Computed values

crystal & symmetry & case & method & remark & result \\
\hline
BiBr & P-1 & Sn substituting for Bi (site 3 of 4), 1 in 16 & DFT (r2SCAN) & - & net spin moment of the cell 1 μB; largest spin moment on one atom 0.276 μB \\
Ta$_{4}$Ba$_{5}$O$_{15}$ & P$\bar{3}$m1 & Gd substituting for Ba (site 1 of 3), 1 in 5 & PBEsol+SOC & doubtful & net spin moment of the cell 6.55 μB; largest spin moment on one atom 6.536 μB; largest orbital moment on one atom, in size 0.435 μB \\
HgCd$_{2}$Mg$_{3}$S$_{6}$ & Cm & neutral Cd vacancy (site 2 of 2), 36-atom cell & DFT (LDA) & doubtful: the moment doesn't fit the electron count, so bands are partly filled on this k-mesh & net spin moment of the cell 1.569 μB; largest spin moment on one atom 0.196 μB \\
MnLi$_{2}$F$_{5}$ & C2/c & neutral Mn vacancy, 32-atom cell & r2SCAN+rVV10 & - & net spin moment of the cell 3 μB; largest spin moment on one atom 2.532 μB \\
Ni$_{3}$Fr$_{2}$S$_{4}$ & Fmmm & neutral Ni vacancy (site 1 of 2), 36-atom cell & DFT-PBEsol & - & net spin moment of the cell 1.989 μB; largest spin moment on one atom 0.199 μB \\
H$_{2}$MoO$_{3}$Cl$_{2}$ & Pmn2$_{1}$ & Ta substituting for Mo, 1 in 4 & r2SCAN+rVV10 & - & net spin moment of the cell 1 μB; largest spin moment on one atom 0.635 μB \\
CuSiO$_{3}$ (copper metasilicate) & Pmma & Sc substituting for Cu, 12.5% Sc & mBEEF & not the ground state & net spin moment of the cell 6 μB; largest spin moment on one atom 0.703 μB \\
Sr$_{3}$AsSb & Pmmn & Te substituting for As, 1 in 6 & mTASK & - & net spin moment of the cell 0.977 μB; largest spin moment on one atom 0.050 μB \\
ZrVO4 & P2/c & neutral Cu interstitial, 24-atom cell & PBEsol+U & - & net spin moment of the cell 5 μB; largest spin moment on one atom 1.719 μB \\
HfNb3O6 & R-3 & As substituting for O (3-fold site), 1 in 24 & r2SCAN+D3(BJ) & - & net spin moment of the cell 1 μB; largest spin moment on one atom 0.208 μB \\
rhombohedral calcium fluorosilicate & R-3, no. 148 & neutral Si vacancy (VSi), 32-atom cell & DFT-PBEsol & - & net spin moment of the cell 4 μB; largest spin moment on one atom 0.641 μB \\
TiVCl6 & C2/m & Cd substituting for V, 1 in 4 & DFT (r2SCAN) & - & net spin moment of the cell 3 μB; largest spin moment on one atom 2.228 μB \\
alpha-zinc orthovanadate & - & Ge substituting for vanadium, 1 in 4 & DFT (r2SCAN) & - & net spin moment of the cell 0.946 μB; largest spin moment on one atom 0.131 μB \\
InK$_{6}$Te$_{4}$Cl & P6$_{3}$mc & Sb substituting for Te (4-fold site), 1 in 8 & r2SCAN+D3(BJ)-ATM & - & net spin moment of the cell 1 μB; largest spin moment on one atom 0.373 μB \\
CuNaK$_{2}$F$_{6}$ & Fm$\bar{3}$m & O substituting for F, 16.7% O & TM & - & net spin moment of the cell 3 μB; largest spin moment on one atom 1.112 μB \\
V$_{3}$O$_{7}$ (trivanadium heptoxide) & Pmmn & Cl substituting for O (site 1 of 3), 1 in 28 & HLE16 & - & net spin moment of the cell 4.995 μB; largest spin moment on one atom 1.916 μB \\
RbNaHg2Br6 & R-3 & Ga substituting for Hg, 1 in 8 & PBEsol+D3(BJ) & - & net spin moment of the cell 0.996 μB; largest spin moment on one atom 0.353 μB \\
SnS$_{2}$ (tin disulfide) & I4$_{1}$/amd & Ir substituting for Sn, 1 in 8 & N12 & doubtful & net spin moment of the cell 0.333 μB; largest spin moment on one atom 0.112 μB \\
AlHg$_{2}$AgTe$_{4}$ & I$\bar{4}$2m & Au substituting for Hg, 1 in 8 & DFT (r2SCAN) & doubtful & net spin moment of the cell 0.249 μB; largest spin moment on one atom 0.037 μB \\
Zn$_{4}$Cd$_{2}$S$_{3}$Se$_{3}$ & P3m1 & neutral Zn vacancy (site 4 of 4), 48-atom cell & optB88-vdW & - & net spin moment of the cell 0.004 μB; largest spin moment on one atom 0.001 μB \\
double perovskite NbScSr$_{2}$O$_{6}$ & P2$_{1}$/c & Cl substituting for O (site 2 of 3), 1 in 24 & hybrid DFT (HSE06) & doubtful & net spin moment of the cell 0.250 μB; largest spin moment on one atom 0.058 μB \\
BiCsSe$_{2}$ & R$\bar{3}$m & Pb substituting for Bi, 1 in 7 & DFT (r2SCAN) & - & net spin moment of the cell 1 μB; largest spin moment on one atom 0.119 μB \\
Ga$_{3}$Cr & P4$_{2}$/mnm & neutral antisite Ga on the Cr sublattice, 32-atom cell & DFT (LDA) & doubtful & net spin moment of the cell 0.000 μB; largest spin moment on one atom 0.000 μB \\
Sr2CN2ClBr & Cm & S substituting for Cl, 1 in 6 & DFT (LDA) & - & net spin moment of the cell 0.999 μB; largest spin moment on one atom 0.419 μB \\
ScOF & Pnma & P substituting for O, 1 in 16 & DFT-PBEsol & - & net spin moment of the cell 1 μB; largest spin moment on one atom 0.461 μB \\
rhombohedral CoAlF6 & R-3 & Hg substitutional on Al (Hg_Al), 1 in 4 & DFT-PBEsol & doubtful: the smearing may have much effect on the result & net spin moment of the cell 16.88 μB \\
ZrW2O8 & Pmn21 & Ta substituting for Zr, 1 in 4 & optB88-vdW & doubtful: the moment doesn't fit the electron count, so bands are partly filled on this k-mesh & net spin moment of the cell 0.749 μB; largest spin moment on one atom 0.246 μB \\
ordered Cs$_{1.5}$Na$_{1.5}$As & R$\bar{3}$m & neutral Na vacancy, 32-atom cell & DFT (LDA) & - & net spin moment of the cell 0.931 μB; largest spin moment on one atom 0.116 μB \\
AlNa$_{3}$As$_{2}$ & Ibam & neutral As vacancy, 48-atom cell & HLE16 & - & net spin moment of the cell 0.999 μB; largest spin moment on one atom 0.033 μB \\
GaYI$_{4}$ & C2/m & neutral antisite Y on the Ga sublattice, 36-atom cell & N12 & doubtful & net spin moment of the cell 0.001 μB; largest spin moment on one atom 0.000 μB \\
InSb$_{2}$O$_{4}$Br & P4/mmm & Se substituting for Br, 1 in 4 & DFT-PBEsol & doubtful & net spin moment of the cell 0.260 μB; largest spin moment on one atom 0.129 μB \\
Cu$_{3}$FeZr$_{4}$ & P4/mmm & neutral Cu vacancy (site 1 of 2), 32-atom cell & DFT (r2SCAN) & doubtful & net spin moment of the cell 8.667 μB \\